Computed values

Within PBEsol, a neutral Ga vacancy in Ga2AlP3 [Cm] (30-atom cell) (remark: doubtful: it relaxed to a cell whose proportions differ from the given one's by over 8%) is found to have a net spin moment of the cell of 0.101 μB and a largest spin moment on one atom of 0.021 μB.
A neutral vacancy on the B sublattice (site 1 of 2) in BN (boron nitride) [P-6m2, no. 187] (B-rich case, periodic cell with 48 atoms) was studied in SCAN (remark: doubtful: it includes the strain energy of another functional's geometry), where its formation energy equals 10.19 eV.
A nanosheet of skippenite (Bi2Se2Te) (1L nanosheet) was studied in PBE+D3(BJ), where its mean distance to the nearest neighbour equals 2.943 Å, its height between the outermost atoms equals 7.319 Å and its lattice constant a equals 4.205 Å.
Within rev-vdW-DF2, a (001) surface slab of NiGe (nickel monogermanide) (around 9 Å in thickness) (remark: doubtful) is found to have a density of states within about 0.2 eV of the Fermi level of 0.491 states/eV per atom.
The (110) surface of zincblende cadmium(II) oxide (thickness t = 7.3 Å) was studied in PBE, where its electron affinity equals 5.02 eV.
A (10-10) surface slab of LiAuSn (approximately 8 Å thick, with Sb on the outermost Sn sites) was studied in RPBE, where its density of states within about 0.2 eV of the Fermi level equals 0.261 states/eV per atom.
A neutral Sb antisite on the Bi site (next to 4 Se and 2 Te) in a sheet of Bi2InSbTe3Se3 (20-atom host supercell) was studied in PBE, where its height between the outermost atoms equals 7.340 Å, its mean outward shift of the defect site's first shell of neighbours equals -0.050 Å and its largest shift of a host atom equals 0.086 Å.
Within PBEsol, the (100) surface of Cu2CdTiS4 [I-42m, no. 121] (thickness t = 10.9 Å) is found to have a surface energy of 0.76 J/m².
Measurements on CuGaSe2 (I-42d) find an electron affinity of 4 eV. Within HSEsol, the (110) surface of chalcopyrite CuGaSe2 [I-42d] (8.0 Å film) is found to have an electron affinity of 4.00 eV.
Within HSE06@PBE, a (110) surface slab of CdS (cadmium(II) sulfide) (approximately 10 Å thick, with O on the outermost S sites) is found to have an electron affinity of 4.47 eV.
Within TPSS, the (100) surface of rutile HfO2 [P42/mnm] (12.0 Å film) (remark: doubtful: it includes the strain energy of another functional's geometry) is found to have a surface energy of 1.31 J/m².
Sc3Ga2AlN6 [Cm, no. 8] was studied in WC, where its computed band gap equals 2.73 eV.
AgSnTeSe [R3m, no. 160] was studied in WC (remark: doubtful: it includes the strain energy of another functional's geometry), where its formation energy equals -0.24 eV per atom.
Experimentally, bulk Sb (amorphous) has a band gap of 0.1 eV. Within PBEsol+SOC, the (0001) surface of gray antimony (Sb) (thickness t = 11.1 Å) is found to have a computed band gap of 0.00 eV.
Experimentally, AlPt (P213) has a formation enthalpy of -47.95 kcal/mol (298 K). B20 AlPt was studied in r²SCAN (remark: doubtful: it includes the strain energy of another functional's geometry), where its formation energy equals -1.12 eV per atom.
Within MACE-MPA-0+D3(BJ) (machine-learned potential), a neutral vacancy on the W sublattice (site 1 of 4) in W4S5Se3 [Cm, no. 8] (24-atom supercell, elemental reference states) is found to have a formation energy of 4.04 eV.
Within PBE, a (111) film of Au3Cu (about 9 Å thick, with Mg for the outermost Au) (remark: doubtful) is found to have a density of states within about 0.2 eV of the Fermi level of 0.398 states/eV per atom.
Ta substituting for Ti in TiNb3Mo2C3 [P3m1] (1 in 4) was studied in LDA, where its density of states within about 0.4 eV of the Fermi level equals 0.506 states/eV per atom.
ZrSnS2Se2 [P2/m, no. 10] was studied in PBE (remark: doubtful), where its density of states within about 0.4 eV of the Fermi level equals 0.173 states/eV per atom.
A Ge dopant on a N site (site 2 of 4) in YScAl4N6 [Cm, no. 8] (sublattice concentration 1/18) was studied in PBE, where its net spin moment of the cell equals 1 μB and its largest spin moment on one atom equals 0.580 μB.
Within revPBE, a nanosheet of MoReS3Se [Pm, no. 6] (1L nanosheet) is found to have a density of states within about 0.2 eV of the Fermi level of 0.521 states/eV per atom.
Within SevenNet-l3i5 (machine-learned potential), a neutral Mg vacancy in alpha-MgCl2 [R-3m] (under +2% of biaxial strain in the (0001) plane, 36-atom cell, Cl-rich) (remark: doubtful: it includes the strain energy of another functional's geometry) is found to have a formation energy of 1.38 eV.
When Si (phase not stated) is measured, the smallest direct gap is 3.4 eV (4.2 K, at Γ point). Within PBE, 2H-elemental silicon is found to have a computed smallest direct gap of 0.993 eV.
The (001) surface of marcasite iron ditelluride (thickness t = 7.7 Å) was studied in SevenNet-0 (machine-learned potential), where its surface energy equals 0.86 J/m².